DFT results

β-ZrF4(100) with one added ZrF4 unit, reaction Zr(NH2)3* + F* → ZrF(NH2)3(g) at the added Zr atom (originally bonded to 6 F), 1.54 nm² cell; r2SCAN+rVV10 (remark: not checked against measurements; a state may be metastable); desorption energy of the etching product 3.51 eV
bare amorphous Al2O3, reaction AlCl3(TMEDA)* + 3 H* (on O) → Al vacancy holding 3 H + AlCl3(TMEDA)(g) (TMEDA = tetramethylethylenediamine) at a top Al atom (originally bonded to 3 O), 1.11 nm² cell; RPBE//r2SCAN+rVV10 (remark: not checked against measurements; a state may be metastable; crowded by its periodic images; one patch of a glass that a learned potential made); desorption energy of the etching product 0.07 eV
ScF<sub>3</sub>(100), fivefold site, reaction Sc(C2H5)3* → Sc vacancy + Sc(C2H5)3(g) at a top Sc atom (originally bonded to 5 F), 1.62 nm² supercell; r2SCAN+rVV10 (remark: not checked against measurements; includes a rearrangement of the surface; the vacancy's form may be peculiar to r2SCAN+rVV10); desorption energy of the etching product 4.86 eV
amorphous GaF3, reaction Ga(NH3)* + 3 F* → Ga vacancy + GaF3(NH3)(g) at a top Ga atom (originally bonded to 5 F), 1.39 nm² cell; r2SCAN+rVV10 (remark: not checked against measurements; one site of one small amorphous model); desorption energy of the etching product 3.07 eV
NiCl<sub>2</sub>(10-14) plus one NiCl<sub>2</sub> unit, reaction NiI2* → NiI2(g) at the added Ni atom (originally bonded to 4 Cl), 1.44 nm² supercell; rev-vdW-DF2//r2SCAN+rVV10 (remark: not checked against measurements; a lower magnetic state may exist); desorption energy of the etching product 1.26 eV
CuCl(110) surface, reaction Cu(py)2* + Cl* → Cu vacancy + CuCl(py)2(g) (py = pyridine) at a top Cu atom (originally bonded to 3 Cl), 1.60 nm² supercell; RPBE//r2SCAN+rVV10 (remark: not checked against measurements; the whole slab distorted, so it may not be the real surface); desorption energy of the etching product -0.16 eV
F-terminated m-HfO<sub>2</sub>(-111) (18.3 F nm⁻²), reaction Hf(CH3CN)2* + 4 F* → Hf vacancy + HfF4(CH3CN)2(g) at a top Hf atom (originally bonded to 6 F; already out on the surface, 6.3 Å from its lattice site), 1.31 nm² cell of a rebuilt version of the surface; rev-vdW-DF2//r2SCAN+rVV10 (remark: not checked against measurements; the surface has many rebuilt forms, and lower ones may exist; the surface is metastable, as it has a lower form); desorption energy of the etching product 3.33 eV
Ni(111) with a single adatom, reaction Ni(CO)3* → Ni(CO)3(g) at the added Ni atom (originally bonded to 3 Ni), 1.30 nm² supercell; RPBE//r2SCAN+rVV10 (remark: not checked against measurements; a ligand lies nearer to the terrace than to the adatom; a state may be metastable); desorption energy of the etching product 1.01 eV
bare CaO(100), reaction Ca(HCOO)2* + 2 H* (on O) → Ca vacancy holding 2 H + Ca(HCOO)2(g) at a top Ca atom (originally bonded to 5 O), 1.37 nm² cell; HSE06-D3(BJ)//r2SCAN+rVV10 (remark: not checked against measurements; a state may be metastable); desorption energy of the etching product 4.41 eV
MgF<sub>2</sub>(110) surface, reaction Mg(dmae)* + F* → Mg vacancy + MgF(dmae)(g) (dmae = 2-dimethylaminoethoxide) at a top Mg atom (originally bonded to 5 F), 1.58 nm² supercell; RPBE//r2SCAN+rVV10 (remark: not checked against measurements); desorption energy of the etching product 3.85 eV
FeF<sub>3</sub>(01-12), fivefold site, reaction Fe(hfac)* + 2 F* → Fe vacancy + FeF2(hfac)(g) at a top Fe atom (originally bonded to 5 F), 1.33 nm² supercell; RPBE//r2SCAN+rVV10 (remark: not checked against measurements); desorption energy of the etching product 1.26 eV
NiF<sub>2</sub>(110) surface, reaction NiH* + F* → Ni vacancy + NiHF(g) at a top Ni atom (originally bonded to 5 F), 1.20 nm² supercell; rev-vdW-DF2//r2SCAN+rVV10 (remark: not checked against measurements; a structure isn't fully relaxed; its electronic state is in doubt); desorption energy of the etching product 4.65 eV
fluorinated MgO(111), with 13.1 F per nm², reaction MgCl2* → Mg vacancy + MgCl2(g) at a top Mg atom (originally bonded to 3 O and 3 F), 1.22 nm² supercell; HSE06-D3(BJ)//r2SCAN+rVV10 (remark: not checked against measurements; a state may be metastable); desorption energy of the etching product 5.45 eV
fluorinated anatase TiO2(101), with 10.3 F per nm², reaction Ti(NMe2)4* → Ti vacancy + Ti(NMe2)4(g) at a top Ti atom (originally bonded to 4 O and 2 F), 1.16 nm² cell; RPBE//r2SCAN+rVV10 (remark: not checked against measurements; a state may be metastable); desorption energy of the etching product -1.79 eV
CoCl2(10-14), reaction Co(dmae)* + Cl* → Co vacancy + CoCl(dmae)(g) (dmae = 2-dimethylaminoethoxide) at a top Co atom (originally bonded to 5 Cl), 1.49 nm² cell; HSE06-D3(BJ)//r2SCAN+rVV10 (remark: not checked against measurements; its electronic state is in doubt); desorption energy of the etching product 3.41 eV
ZnF<sub>2</sub>(101) surface, reaction Zn(hfac)* + F* → Zn vacancy + ZnF(hfac)(g) at a top Zn atom (originally bonded to 5 F), 1.32 nm² supercell; rev-vdW-DF2//r2SCAN+rVV10 (remark: not checked against measurements); desorption energy of the etching product 3.06 eV